Simulation summary

Crystal; Symmetry; Theory; Remark; Heat of formation [eV per atom]; experimental value
monoclinic Nb2CdCl6; #12; r²SCAN+D3(BJ)+SOC; -; -1.37; -
monoclinic Sn2TeSe5S; #8; SCAN; doubtful: it includes the strain energy of another functional's geometry; -0.24; -
rhombohedral Mg2AsPSe6; #146; LDA; -; -0.53; -
orthorhombic Cu2ZnSiS4; #31; HSE06; -; -0.71; -
orthorhombic LiAgO2; #53; PBEsol; -; -0.83; -
cubic RhRu; #221; optB88-vdW; -; 0.50; -
tetragonal Ba4MnZn3Ge4; #121; r2SCAN; -; -0.54; -
hexagonal WN; #186; r²SCAN+SOC; -; -0.23; WN (δ, WC-type, P-6m2): formation enthalpy = -24.5 kJ/mol (298 K)
orthorhombic TaCoAl; #74; MACE-MPA-0 (machine-learned potential); -; -0.41; -
orthorhombic WRh3Al4; #47; optB88-vdW; -; -0.74; -
triclinic GaClBr2; #1; LDA; doubtful: it includes the strain energy of another functional's geometry; -1.19; -
rhombohedral ordered Ga0.4Al0.6P; #160; TPSS; doubtful: it includes the strain energy of another functional's geometry; -0.56; -
trigonal TiZn2; #164; HSE06; -; -0.10; -
tetragonal MgCd2HgS4; #121; mBEEF; -; -0.82; -
W2Ru3Cu3; Amm2; LDA; doubtful: it includes the strain energy of another functional's geometry; 0.16; -
tetragonal La2AgAl7; #115; OFR2; -; -0.42; -